Calculated properties

ordered Sn0.5Ge0.5Pb2 (Cm, monoclinic)
functional: PET-OMAD-S (machine-learned potential)
Hill shear modulus: 11.85 GPa
aggregate Young's modulus Y (VRH): 31.81 GPa
Poisson's ratio (Hill): 0.343
longitudinal sound velocity vl (polycrystalline): 2.542 km s⁻¹
isotropic aggregate VS: 1.244 km s⁻¹
elastic Debye temperature θD: 125.0 K